Calculated properties

monoclinic DyI2Cl [C2/m, no. 12] was studied in r2SCAN+rVV10, where its cell volume per atom equals 40 Å^3/atom. rhombohedral Y8C3OSe4 [R-3m, no. 166] was studied in r2SCAN, where its cell volume per atom equals 20 Å^3/atom. Within r2SCAN, orthorhombic BaSrCuGe3 [Fmmm, no. 69] is found to have a cell volume per atom of 25 Å^3/atom. Within r2SCAN+rVV10, Cs4Rb3NaBr8 [R-3m] is found to have a cell volume per atom of 42 Å^3/atom. tetragonal LaPd2Sb2 [I4/mmm, no. 139] was studied in r2SCAN, where its cell volume per atom equals 23 Å^3/atom. orthorhombic TlRhPaS3 [Cmcm, no. 63] was studied in r2SCAN, where its cell volume per atom equals 23 Å^3/atom. Within r2SCAN, Pb5Zr3Ti2O15 [Cmm2] is found to have a cell volume per atom of 14 Å^3/atom. Within r2SCAN, tetragonal Cu5Zn2Ge [I4/mmm, no. 139] is found to have a cell volume per atom of 12 Å^3/atom. tetragonal ZrNbMn2 [P4/mmm, no. 123] was studied in r2SCAN, where its cell volume per atom equals 17 Å^3/atom. Within r2SCAN+rVV10, orthorhombic Mg6SnBi2 [Immm, no. 71] is found to have a cell volume per atom of 28 Å^3/atom. Li2HgSI2 [Cmc21] was studied in r2SCAN+rVV10, where its cell volume per atom equals 29 Å^3/atom. trigonal CaPdTeO6 [P-31c, no. 163] was studied in r2SCAN, where its cell volume per atom equals 13 Å^3/atom. Within r2SCAN, monoclinic Bi2SnF8 [C2/m, no. 12] is found to have a cell volume per atom of 14 Å^3/atom. Within r2SCAN+rVV10, monoclinic Li2AgBiBr6 [C2, no. 5] is found to have a cell volume per atom of 27 Å^3/atom. Within r2SCAN, rhombohedral MgPt3B [R-3m, no. 166] is found to have a cell volume per atom of 15 Å^3/atom. Within r2SCAN, Y2Co14Ga3 [R3m] is found to have a cell volume per atom of 13 Å^3/atom.